## Mg3ZnSi4O12 (C2)
PBE0 results
remark: doubtful: it includes the strain energy of another functional's geometry
ZnSiO₃–MgSiO₃ mixing energy (Ibam endmembers as reference): -2.071 meV atom⁻¹